DFT results

free pair of neutral tungsten and osmium atoms, unrestricted formalism, lowest electronic state obtained | scalar-relativistic r2SCAN | expectation value of S² (1 Å apart) 2.31 | expectation value of S² (1.1 Å apart) 2.21 | expectation value of S² (1.2 Å apart) 2.01 | expectation value of S² (1.3 Å apart) 2.01 | expectation value of S² (1.4 Å apart) 2.01 | expectation value of S² (1.5 Å apart) 2.01
the reaction Ir(acac)(CO)2* → Ir(acac)(CO)* + CO* on Ir(111) precovered with 6.2 CH3 per nm², 1.61 nm² cell, acac: acetylacetonate | harmonic transition-state theory on optB88-vdW//rev-vdW-DF2 (remark: the same calculation in rev-vdW-DF2 missed its lab check on clean surfaces' barriers; may be too fast, as any rise to the separated fragments isn't counted) | log10 of the forward rate constant in s⁻¹ (200 °C) 9.1 | log10 of the forward rate constant in s⁻¹ (300 °C) 9.8 | log10 of the forward rate constant in s⁻¹ (400 °C) 10.3 | log10 of the reaction probability per collision from the gas (300 °C, if the layer doesn't block it) 0.0
a-SiO₂, surface OH number density = 4.1 per nm², etch step (*O)3Si(OH) + HF(g) → (*O)2SiF(OH) + *OH (HF breaking the Si-O back bond), Si site with initial Si–O bond lengths of 1.59, 1.61, 1.64 and 1.65 Å, cell area 1.45 nm² | r2SCAN+rVV10 (remark: one patch of a glass that a learned potential made; one site of one small amorphous model; the surface is metastable, as it has a lower form) | Bader charge of the reacting Si atom at the transition state 3.34 e | Bader charge of the reacting O atom at the transition state -1.59 e | Bader charge of the reacting F atom at the transition state -0.80 e | Bader charge of the reacting H atom at the transition state 0.69 e
NH2 adsorbed on fluorinated bixbyite In2O3(111), with 3.4 bridging F per nm², coverage 0.56 per nm², intact | r2SCAN+rVV10 | highest harmonic wavenumber of the adsorbate 3531 cm-1
water-solvated Ti(OH)₃-NH₂, before any attack on the bond shown by the dash, its lowest tautomer has a proton moved | B3LYP-D4/C-PCM | Ti-N distance (bond to the leaving group) 2.144 Å
nickel monoaluminide (No. 221), vacancy-mediated Li diffusion, substitutional on the Ni site, paired with V_Ni | r²SCAN (remark: not checked against measurements; an upper bound; activation energies built on it missed their lab check) | migration barrier (in all three dimensions) 2.87 eV | top of the highest hop in which the guest moves (above the lowest guest-vacancy pair) 1.84 eV
free pair of neutral hydrogen and magnesium atoms, lowest electronic state found, classical scattering, repulsive part of the potential, vs. center-of-mass energy | scalar-relativistic r2SCAN (remark: not checked against measurements) | momentum-transfer cross section (at 100 eV) 0.562 Å² | momentum-transfer cross section (at 300 eV) 0.204 Å² | momentum-transfer cross section (at 1000 eV) 0.0578 Å²
amorphous In-Ga-Zn oxide (In:Ga:Zn = 1:4:1), Ga atom (neighbours O at 1.90, 1.90 and 1.91 Å; H at 1.56 Å; nearest metal Ga at 2.92 Å; 1.56 Å from the defect) at an O vacancy holding one H (charge -1; as H on metal; the missing O was bonded to 1 In and 2 Ga; nearest metals Ga at 1.4 Å, In at 1.9 Å, Ga at 2.1 Å, In at 3.4 Å and Ga at 3.5 Å) | HSE06 ΔSCF on r2SCAN geometries (remark: not checked against measurements; a learned potential made the glass; metals trap two of the electrons, and in HSE06 such forms are almost never as stable as charge +1; without the cell's charged background, about 0.2 eV higher per unit of positive charge) | core-level Ga 2p binding-energy shift (relative to its element's mean in the defect-free film) -0.21 eV
wurtzite Al0.67Sc0.33N with La on 16.7% of the cation sites, (0001) film at 0% biaxial strain, one quasi-random Al24Sc16La8N48 cell | GGA-PBEsol (remark: the same calculation in r2SCAN+rVV10 missed its lab check) | electromechanical coupling kt² 15.3 %
HCl adsorbed on zinc-blende ZnS(110), with one H2S for each top Zn, a third of them split into SH and H, molecular adsorbate, areal density 0.82 nm⁻² | ωB97M-V//r2SCAN+rVV10 (remark: not checked against measurements; the surface is metastable, as it has a lower form; at best metastable, as a reacted form is lower in r2SCAN+rVV10) | adsorption energy (negative if bound) -0.34 eV
gas-phase reaction Si(OtBu)4 + H2S → Si(OtBu)3(SH) + tBuOH | ωB97M-V | magnitude of the transition state's imaginary frequency 64 cm-1 | S-H distance in the transition state (breaking bond) 1.998 Å | Si-O distance in the transition state (breaking bond) 1.906 Å | O-H distance in the transition state (forming bond) 0.994 Å | Si-S distance in the transition state (forming bond) 2.484 Å
amorphous InGaZnO₄, O atom (bonded to 1 In, 1 Ga and 2 Zn; 3.62 Å from the defect) at an O vacancy (charge +2; the missing O was bonded to 2 Ga and 1 Zn; nearest metals Ga at 1.6 Å, Zn at 1.9 Å, Zn at 2.5 Å, Ga at 2.8 Å and Zn at 3.1 Å) | HSE06 on r2SCAN geometries (remark: such values missed their lab check; a learned potential made the glass; includes a lasting rearrangement of the glass) | quadrupole coupling C_Q of ¹⁷O -2.25 MHz